| Compound | Space group | System | Functional | Remark | Result |
|---|---|---|---|---|---|
| diamond cubic Si | - | Al–vacancy defect pair (AlSi–VSi), charge 0, spin 1/2, about C2h symmetry, nucleus: Si with 4 Si at 2.35 to 2.36 Å, 3.96 Å from the atom with the most spin, mean of 4 alike | PBEsol on HSE06 geometries | sensitive to the k-mesh | net spin on the atom (in its Voronoi cell) 0.019 electrons |
| 4H-SiC | P6_3mc, hexagonal | P–vacancy defect pair (PSi–VSi), 4H polytype, charge 0, spin 3/2, on the hexagonal site of Si and the quasi-cubic site of Si, about Cs symmetry, nucleus: Si with 4 C at 1.83 to 1.91 Å, 1.83 Å from the atom with the most spin | hybrid DFT (HSE06) | - | net spin on the atom (in its Voronoi cell) 0.010 electrons; net s spin on the atom (in its PAW sphere) -0.003 electrons; net p spin on the atom (in its PAW sphere) -0.007 electrons; net d spin on the atom (in its PAW sphere) 0.011 electrons |
| monoclinic HfO2 | - | Zr substitutional on Hf (ZrHf), charge -1, spin 1/2, about C1 symmetry, nucleus: Hf with 7 O at 2.06 to 2.25 Å, 3.41 Å from the atom with the most spin | r²SCAN on HSE06 geometries | - | net spin on the atom (in its Voronoi cell) 0.033 electrons |
| β-Si3N4 | P63/m | C on Si's site next to a vacancy of N, charge 0, spin 1/2, on the N site with 3 Si at a mean 1.73 Å, about Cs symmetry, nucleus: Si with 3 N at 1.76 to 1.79 Å, 3.34 Å from the atom with the most spin | PBEsol on HSE06 geometries | - | net spin on the atom (in its Voronoi cell) 0.018 electrons |
| α-quartz SiO2 | P3_221, trigonal | N–F defect pair (N_O–F_i), charge +1, spin 1/2, about C1 symmetry, nucleus: F with 1 N at 1.33 Å, part of the defect, 1.33 Å from the atom with the most spin | hybrid DFT (HSE06) | - | net spin on the atom (in its Voronoi cell) 0.145 electrons; net s spin on the atom (in its PAW sphere) 0.002 electrons; net p spin on the atom (in its PAW sphere) 0.130 electrons |